{"compound": "TaBiSe4", "system": "freestanding sheet, +1% in-plane uniaxial strain perpendicular to the shortest lattice vector, other dimensions fixed", "method": "DFT-PBE", "mean distance to the nearest neighbour [Å]": 2.641, "height between the outermost atoms [Å]": 3.456, "shortest distance from Ta to its first shell of neighbours [Å]": 2.505, "longest distance from Ta to its first shell of neighbours [Å]": 2.679}
{"compound": "In5AlAs6", "space_group": "Cm", "system": "+2% strain along the [010] axis, no transverse cell relaxation", "method": "DFT-PBEsol", "mean distance to the nearest neighbour [Å]": 2.572, "shortest distance from In to its first shell of neighbours [Å]": 2.622, "longest distance from In to its first shell of neighbours [Å]": 2.673}
{"compound": "MoTl2O6", "space_group": "P-31m", "system": "keeping the In2MoO6 lattice", "method": "DFT-PBEsol", "mean distance to the nearest neighbour [Å]": 1.959, "mean distance from the Tl site to its 6 nearest neighbours [Å]": 2.193}
{"compound": "RuMo2", "space_group": "Fm-3m", "system": "keeping the Mo2Co lattice", "method": "DFT-PBE", "mean distance to the nearest neighbour [Å]": 2.483, "mean distance from the Ru site to its 8 nearest neighbours [Å]": 2.483}
{"compound": "ordered Sn0.125Si0.875", "space_group": "Cm", "system": "keeping the SnGe7 lattice", "method": "DFT-PBEsol", "mean distance to the nearest neighbour [Å]": 2.464, "mean distance from the Si site to its 4 nearest neighbours [Å]": 2.491}
{"compound": "Pt3CaSrO8", "space_group": "R3m", "system": "-2.4% strain along the [11-20] axis, no transverse cell relaxation", "method": "DFT-PBE", "mean distance to the nearest neighbour [Å]": 2.081, "shortest distance from Sr to its first shell of neighbours [Å]": 2.368, "longest distance from Sr to its first shell of neighbours [Å]": 2.526}
{"compound": "Au2Ge", "space_group": "Fd-3m", "system": "keeping the Au2Pb lattice", "method": "DFT-PBE", "mean distance to the nearest neighbour [Å]": 3.030, "mean distance from the Ge site to its 16 nearest neighbours [Å]": 3.397}
{"compound": "PbK4Te3", "space_group": "I4/mcm", "system": "keeping the Tl4PbTe3 lattice", "method": "DFT (r2SCAN)", "mean distance to the nearest neighbour [Å]": 3.235, "mean distance from the K site to its 9 nearest neighbours [Å]": 3.568}
{"compound": "double perovskite WMgBa2O6", "space_group": "Fm-3m", "system": "+1.6% equibiaxial strain in (001), other strain components zero", "method": "DFT-PBEsol", "mean distance to the nearest neighbour [Å]": 2.144, "shortest distance from W to its first shell of neighbours [Å]": 1.936, "longest distance from W to its first shell of neighbours [Å]": 1.945}
{"compound": "NiPtMn2", "space_group": "Pmmm", "system": "+1.5% equibiaxial strain in (001), other strain components zero", "method": "DFT (LDA)", "remark": "doubtful", "mean distance to the nearest neighbour [Å]": 2.271, "shortest distance from Pt to its first shell of neighbours [Å]": 2.487, "longest distance from Pt to its first shell of neighbours [Å]": 2.668}
{"compound": "GaInSeTe", "space_group": "P-6m2", "system": "+1% equibiaxial strain in (0001), other strain components zero", "method": "PBE+D3(BJ)", "mean distance to the nearest neighbour [Å]": 2.655, "shortest distance from Se to its first shell of neighbours [Å]": 2.574, "longest distance from Se to its first shell of neighbours [Å]": 2.574}
{"compound": "V3S4Se2", "space_group": "P-3m1", "system": "keeping the Sn3S4Se2 lattice", "method": "PBE+D3(BJ)", "mean distance to the nearest neighbour [Å]": 2.474, "mean distance from the V site to its 6 nearest neighbours [Å]": 2.497}
{"compound": "GaAgSr2O4", "space_group": "P4/mmm", "system": "under +1.5% shear between [110] and [001]", "method": "DFT-PBE", "mean distance to the nearest neighbour [Å]": 2.145, "shortest distance from Ga to its first shell of neighbours [Å]": 1.924, "longest distance from Ga to its first shell of neighbours [Å]": 1.924}
{"compound": "LuScF6", "space_group": "P2/m", "method": "DFT-PBEsol", "remark": "doubtful", "mean distance to the nearest neighbour [Å]": 2.134, "lattice constant a [Å]": 4.164}
{"compound": "FeGeO3", "space_group": "C2/c", "system": "+3% equibiaxial strain in (001), other strain components zero", "method": "DFT-PBE", "mean distance to the nearest neighbour [Å]": 1.835, "shortest distance from Fe to its first shell of neighbours [Å]": 1.969, "longest distance from Fe to its first shell of neighbours [Å]": 2.383}
{"compound": "SnS", "space_group": "Pnma", "system": "-2.4% biaxial strain in the (010) plane, other dimensions held", "method": "DFT-PBEsol", "mean distance to the nearest neighbour [Å]": 2.606, "shortest distance from Sn to its first shell of neighbours [Å]": 2.606, "longest distance from Sn to its first shell of neighbours [Å]": 2.675}